- Pd14AlSn in #123: r2SCAN reflectance at 450 nm 59 %, reflectance at 550 nm 63 %, reflectance at 633 nm 68 %, reflectance at 650 nm 68 %
- MgRh2Sb in I4/mmm: r2SCAN reflectance at 450 nm 46 %, reflectance at 550 nm 45 %, reflectance at 633 nm 48 %, reflectance at 650 nm 48 %
- Sc2NiPt3 in #65: r2SCAN reflectance at 450 nm 55 %, reflectance at 550 nm 56 %, reflectance at 633 nm 55 %, reflectance at 650 nm 55 %
- NdRu2Si2 in #139: r2SCAN reflectance at 450 nm 37 %, reflectance at 550 nm 48 %, reflectance at 633 nm 48 %, reflectance at 650 nm 47 %
- Ta2NiSe4S2 in #12: r2SCAN+rVV10 reflectance at 450 nm 35 %, reflectance at 550 nm 34 %, reflectance at 633 nm 35 %, reflectance at 650 nm 34 %
- YCo3Ga2 in #191: r2SCAN reflectance at 450 nm 51 %, reflectance at 550 nm 55 %, reflectance at 633 nm 53 %, reflectance at 650 nm 54 %
- CaMg5Au6 in P2/m: r2SCAN reflectance at 450 nm 85 %, reflectance at 550 nm 85 %, reflectance at 633 nm 86 %, reflectance at 650 nm 85 %
- Ti4TaIn3 in #139: r2SCAN reflectance at 450 nm 48 %, reflectance at 550 nm 57 %, reflectance at 633 nm 59 %, reflectance at 650 nm 59 %
- Y6Zn2In in #71: r2SCAN reflectance at 450 nm 45 %, reflectance at 550 nm 51 %, reflectance at 633 nm 58 %, reflectance at 650 nm 60 %
- V2AuAl in #139: r2SCAN reflectance at 450 nm 57 %, reflectance at 550 nm 51 %, reflectance at 633 nm 47 %, reflectance at 650 nm 46 %
- YRhCu2 in #139: r2SCAN reflectance at 450 nm 47 %, reflectance at 550 nm 48 %, reflectance at 633 nm 52 %, reflectance at 650 nm 52 %
- Pd5AgBi in #123: r2SCAN reflectance at 450 nm 57 %, reflectance at 550 nm 60 %, reflectance at 633 nm 63 %, reflectance at 650 nm 63 %